Simulation summary

formula & system & theory & remark & result \\
\hline
the reaction MoOCl4* → MoCl4* + O* on Mo(110) precovered with 10.7 Si per nm² & 1.12 nm² cell & harmonic transition-state theory on optB88-vdW//rev-vdW-DF2 & the same calculation in rev-vdW-DF2 missed its lab check on clean surfaces' barriers; may be too fast, as any rise to the separated fragments isn't counted & reactive sticking coefficient at 300 °C (log10) 0.0 \\
reaction Ru(C6H6)(chd)* → Ru(chd)* + C6H6* on Ru(0001) precovered with 7.5 H per nm² & 1.59 nm² cell, chd: 1,3-cyclohexadiene & harmonic transition-state theory on r2SCAN+rVV10//rev-vdW-DF2 & the same calculation in rev-vdW-DF2 missed its lab check on clean surfaces' barriers; the path may rise further; any barrier to entering the layer is left out; only an estimate, as no saddle converged; may be too fast, as any rise to the separated fragments isn't counted & log10 of the reactive sticking coefficient at 300 °C, neglecting site blocking by the layer 0.0 \\